First-principles data

| crystal | symmetry | system | functional | remark | result |
|---|---|---|---|---|---|
| wurtzite GaN | P63mc | Li on Ga's site next to interstitial H, charge -1, C3v symmetry, local vibrational mode: the 6th highest of 6, in a phonon gap | r²SCAN | its lab check passed, but had no case like this | harmonic wavenumber 393 cm-1 |
| C2/m β-Ga2O3 with 8.33% Ce-for-Ga substitution (3.2×10²¹ dopants per cm³) | - | dopants: neutral and periodic, site neighbors: 6 O, lattice: undoped r2SCAN, SOC: off | r²SCAN | not checked against measurements; dopant states pin the Fermi level, so the carrier count is an estimate | mean energy of the second-lowest majority-spin Ce f level in the conduction band (above the valence band edge) 5.37 eV; bottom of the second-lowest majority-spin Ce f level in the conduction band (above the valence band edge) 4.86 eV; top of the second-lowest majority-spin Ce f level in the conduction band (above the valence band edge) 5.76 eV; filling of the second-lowest majority-spin Ce f level in the conduction band 0.0 %; share on Ce of the second-lowest majority-spin Ce f level in the conduction band 92 % |
| diamond cubic Si | - | Au on a lattice site (AuSi), 1×10²⁰ cm⁻³ of defects in the +1 charge state, neglecting phonon-carrier scattering | r²SCAN + T-matrix and Boltzmann transport | this method missed its lab check on dopants that give free carriers; rough, as its electronic state depends on the k-points; rough, as an atom is too loosely held to be harmonic; sensitive to a small gap between the defect's levels | lattice thermal conductivity at 300 K (free paths limited by boundaries to 20 nm) 11.6 W/(m K); lattice thermal conductivity at 300 K (free paths limited by boundaries to 100 nm) 19.0 W/(m K); lattice thermal conductivity at 300 K (free paths limited by boundaries to 1000 nm) 23.2 W/(m K) |
| V single atom on pristine 1T-phase PtSe2 monolayer, free-standing | - | - | r²SCAN+rVV10 | not checked against measurements | barrier to pass through the sheet from its deepest site 1.64 eV |
| aqueous-phase Si–H bond scission by H2O with NH3 assistance in the Si model cluster SiH(SiH3)2-H | - | microsolvated by 3 extra waters, 1 mol/L etchant, associative route | r²SCAN-D4/SMD//B3LYP-D4 | this method missed its lab check | Gibbs energy barrier at 25 °C (largest rise from the reactants or any minimum reached first) 75.7 kJ/mol; log10 of the Eyring rate per bond in s⁻¹ (25 °C, 1 mol/L of etchant) -0.5 |
| clean Si(001)-2×1 | - | reaction SiHCl(g) → SiHCl* (addition to dangling bonds; the Si atom bridges the two sites) at the two atoms of one dimer (bare Ge and bare Ge), 2.36 nm² cell | RPBE//r²SCAN+rVV10 | not checked against measurements | reaction energy (from the separated reactants to the product) -1.84 eV |
| single water molecule incorporated molecularly or as two hydroxyl groups in amorphous indium gallium zinc oxide (In:Ga:Zn = 1:1:2) | - | at a site beside a void where it rests at charge 0 as two hydroxyls, with O bonded to Ga at 1.87 Å, Zn at 2.03 Å, and O bonded to Zn at 2.04 Å, Zn at 2.19 Å, In at 2.19 Å, Fermi level at the conduction band minimum, against water vapour | DD-PBE0 | a learned potential made the glass; not checked against measurements, and a related check on crystals missed; without dispersion; one site in one model; includes a lasting rearrangement of the glass | formation energy (charge 0) -0.81 eV |
| bare TiN(100) | - | tricarbonyl(1,3-cyclohexadiene)ruthenium adsorbed on a full inhibitor layer of butanal (bound by butanal → C4H7O* + ½ H2; 5.6 per nm²), 1.78 nm² cell, gas at 10 Pa | transition-state theory on r²SCAN+rVV10 | not checked against measurements; its electronic state is in doubt; with estimated vibrations | log10 of the equilibrium fractional coverage by the intact molecule, ignoring reactions (250 °C) -8.7 |
| Al2O3 on Ge(001) | - | O atom (bonded to 3 Al at 1.76 to 1.89 Å; 4.9 Å into the amorphous Al2O3 from the interface) in a stack | HSE06 | one small model of the interface | intrinsic-atomic-orbital (IAO) charge of O (ground state) -0.90 e |
| NF3 adsorbed on bare amorphous InGaZnO4 | - | coverage 0.86 per nm², reacted: split into NO (with O from the surface, on O), F (on In and Zn) and 2 × F (on Ga), 3 F-N bonds opened | ωB97M-V//r²SCAN+rVV10 | not checked against measurements; one small patch, and a learned potential made the glass; other products may be lower | reactive adsorption energy from the gas (negative if exothermic) -6.01 eV |
| B3 AlAs | - | Pd interstitial (Pd_i), μi = μi(pure element) for every species | HSE06 | a lower state may be missing; a hybrid suits this metal reservoir poorly; not checked against measurements | formation energy with Fermi level in mid gap 0.46 eV; most stable charge with Fermi level in mid gap 0.00 e; formation energy with Fermi level at valence band top (charge +1) 0.22 eV; formation energy with Fermi level at valence band top (charge 0) 0.46 eV |
| Ag | Fm-3m | in shear on (001) along [100], other stresses relaxed | r²SCAN | - | true shear stress (at 12.2% shear strain) 2.98 GPa; true shear stress (at 14% shear strain) 2.51 GPa |
| step from cyclo[CCCH2CH2CCHCH2CH]* and O* (initial state) to cyclo[CCCH2CH2CCCH2CH]* and OH* (final state) on the Ru(0001) facet | - | - | rev-vdW-DF2 | - | C-H distance in the transition state (breaking bond) 1.44 Å; H-O distance in the transition state (forming bond) 1.26 Å; magnitude of the transition state's imaginary frequency (rigid slab) 1503 cm-1; net Bader charge on the adsorbate in the transition state -1.63 e; zero-point correction to the forward barrier -0.14 eV |
| aqueous cleavage of the Si-O bond of Si(CH3)3-OSi(OH)3 (a cluster model of a silylated oxide or low-k film) by H3PO4 with H3O⁺ | - | microsolvated by 3 additional H2O, c(preassociated etchant) = 1 mol/L, direct path without an adduct | r²SCAN-D4/SMD//B3LYP-D4 | this method missed its lab check; the change with temperature is unreliable | log10 of the Eyring rate per bond in s⁻¹ (80 °C, 1 mol/L of preassociated etchant) -3.4; log10 of the Eyring rate per bond in s⁻¹ (160 °C, 1 mol/L of preassociated etchant) -2.2 |
| NH2/CoSi2(111), clean surface, Si-Co-Si trilayer termination | - | intact molecule, surface coverage 0.91 nm^-2 | r²SCAN+rVV10 | - | net Bader charge on the adsorbate -0.65 e; work function change on adsorption -0.59 eV; magnitude of the adsorbate's Hirshfeld spin moment 0.00 μB |
| an antiparallel bilayer of boron phosphide on MoS2 midway between AbA Ba and AbA Cb stacking | - | sites lettered from the bottom, anions in capitals, strained to a common lattice | rev-vdW-DF2 | not checked against measurements | electrostatic potential step (vacuum above minus below) 224.0 mV |